Computed values

1. monoclinic C$_4$H$_5$N$_2$O$_3$P [P2$_1$/c, no. 14], at 2 GPa: rVV10 conduction-band effective mass 2.39 mₑ
2. ScSeS [P-1]: PBEsol (remark: doubtful: the gap is so narrow that the bands may be inverted) conduction-band effective mass 0.07 mₑ
3. orthorhombic F$_4$Li$_2$Mg [Cmmm, no. 65]: AM05 conduction-band effective mass 0.65 mₑ
4. tetragonal AgAlO$_4$Si [I$\bar{4}$, no. 82]: LDA conduction-band effective mass 0.44 mₑ
5. tetragonal Mg$_2$N$_4$SiSn [I$\bar{4}$2m, no. 121]: optB88-vdW conduction-band effective mass 0.25 mₑ
6. brownmillerite Sr2In2O5 [Ima2], -1.5% uniaxial strain along [010], other dimensions held: r2SCAN conduction-band effective mass 0.33 mₑ
7. tetragonal Ba$_2$CdN$_2$ [I4/mmm, no. 139], +1% uniaxial strain along [110], other dimensions held: GLLB-SC (remark: doubtful) conduction-band effective mass 0.67 mₑ
8. trigonal Ag$_2$GaInO$_4$ [P$\bar{3}$1m, no. 162]: r2SCAN conduction-band effective mass 0.32 mₑ
9. triclinic C$_2$ClNO [P$\bar{1}$, no. 2], at 1 GPa: rev-vdW-DF2 conduction-band effective mass 2.97 mₑ
10. monoclinic C$_2$H$_6$Zn [P2$_1$/c, no. 14], at 4 GPa: HSE12 conduction-band effective mass 0.86 mₑ
11. orthorhombic AlIn$_4$P$_3$Sb$_2$ [Imm2, no. 44], at 4 GPa: PBEsol (remark: doubtful: the gap is so narrow that the bands may be inverted) conduction-band effective mass 0.06 mₑ
12. delafossite CuLaO$_2$, +1.6% biaxial strain in the (10-10) plane: HSE06 conduction-band effective mass 0.72 mₑ
13. rhombohedral Al$_2$GaInSb$_4$ [R3m, no. 160]: rSCAN conduction-band effective mass 0.05 mₑ
14. rhombohedral F$_6$SbTl [R$\bar{3}$, no. 148], on the lattice of TlUF6: HSE06 conduction-band effective mass 0.92 mₑ
15. orthorhombic CH$_4$N$_2$S [P2$_1$2$_1$2, no. 18], at 0.5 GPa: M06-SX conduction-band effective mass 1.01 mₑ
16. tetragonal As$_5$GaIn$_4$ [I$\bar{4}$, no. 82]: HISS conduction-band effective mass 0.05 mₑ
17. B5AlN4P2 [R3], +1% biaxial strain in the (0001) plane, other dimensions held: TASK (remark: doubtful) conduction-band effective mass 0.66 mₑ
18. rhombohedral AsB$_4$GaSb$_4$ [R3m, no. 160]: r2SCAN conduction-band effective mass 0.31 mₑ
19. orthorhombic C$_8$O$_4$Se$_2$ [Pnnm, no. 58]: rVV10 conduction-band effective mass 2.00 mₑ
20. bromoform (CHBr$_3$) [P6$_3$, no. 173]: HSE06+D3 conduction-band effective mass 1.73 mₑ
21. trigonal Ga$_2$In$_4$SSe$_5$ [P3m1, no. 156], at 6 GPa: MS-B86bl conduction-band effective mass 0.12 mₑ
22. CaAgAsS4 [I-4]: r2SCAN (remark: doubtful: two programs disagree under PBEsol) conduction-band effective mass 2.63 mₑ
23. baddeleyite O$_2$Ti, +2% uniaxial strain along [010]: HSE06 conduction-band effective mass 1.67 mₑ [measured: unstrained O2Ti (anatase, I41/amd): electron mass 1 m_e (approximate)]
24. monoclinic Al$_2$K$_2$SSe$_3$ [Pm, no. 6]: PBEsol conduction-band effective mass 0.31 mₑ
25. dolomite-type MgCdC2O6 [R-3], -4.5% uniaxial strain along [11-20]: HSE06 (remark: doubtful) conduction-band effective mass 0.97 mₑ
26. rhombohedral AlInSe$_3$ [R3m, no. 160]: SG4 conduction-band effective mass 0.12 mₑ
27. cubic O$_3$W [Pm$\bar{3}$m, no. 221], at 10 GPa: LDA (remark: doubtful) conduction-band effective mass 0.23 mₑ [measured: O3W (P21/c) at ambient pressure: electron mass 0.9 m_e (298 K, approximate value)]
28. tetragonal H$_4$PdSr$_2$ [I4/mmm, no. 139]: SOGGA11 conduction-band effective mass 0.37 mₑ
29. Ag2Cr2SnS6 [C2/c]: PBEsol conduction-band effective mass 0.79 mₑ
30. Mg2Hg2S3Se [R3m]: r2SCAN conduction-band effective mass 0.12 mₑ
31. orthorhombic MoO$_8$V$_2$ [Cmm2, no. 35], +2% biaxial strain in the (010) plane, other dimensions held: r2SCAN conduction-band effective mass 1.05 mₑ
32. NaReO4 [I41/amd]: LDA conduction-band effective mass 3.00 mₑ